Simulation summary

1. amorphous oxide of Ga and Zn in the atomic ratio 2:1, Zn atom (neighbours O at 1.94, 1.98, 2.05, 2.22 and 2.27 Å; nearest metal Ga at 3.12 Å; 3.34 Å from the defect) at an O vacancy with one H 3.6 Å away (charge 0; as H on metal; the missing O was bonded to 2 Ga and 1 Zn; the metals nearest to the vacant site are Ga at 1.6 Å, Ga at 1.8 Å, Zn at 2.1 Å, Ga at 3.2 Å and Ga at 3.3 Å): LAK on r2SCAN geometries (remark: not checked against measurements; a learned potential made the glass; the isotropic part lacks core polarization; this form is never the stable one in HSE06) a$_{iso}$(⁶⁷Zn) 13.3 MHz, principal ⁶⁷Zn HFCC (smallest in magnitude) 11.9 MHz, ⁶⁷Zn hyperfine coupling A$_{yy}$ (intermediate-magnitude principal value) 12.5 MHz, ⁶⁷Zn hyperfine coupling A$_{zz}$ (largest-magnitude principal value) 15.4 MHz
2. amorphous oxide of Ga and Zn in the atomic ratio 1:2, Zn atom (neighbours O at 1.94, 2.02 and 2.04 Å; nearest metal Zn at 2.61 Å; 2.03 Å from the defect) with the most spin in its sphere at an O vacancy holding one H (charge 0; as H on metal; the missing O was bonded to 1 Ga and 3 Zn; nearest metals Ga at 2.0 Å, Zn at 2.0 Å, Zn at 2.3 Å, Zn at 2.4 Å and Ga at 3.6 Å): HSE06 on r2SCAN geometries (remark: not checked against measurements; a learned potential made the glass; the isotropic part lacks core polarization; this form is never the stable one in HSE06) a$_{iso}$(⁶⁷Zn) 390 MHz, principal ⁶⁷Zn HFCC (smallest in magnitude) 377 MHz, ⁶⁷Zn hyperfine coupling A$_{yy}$ (intermediate-magnitude principal value) 377 MHz, ⁶⁷Zn hyperfine coupling A$_{zz}$ (largest-magnitude principal value) 416 MHz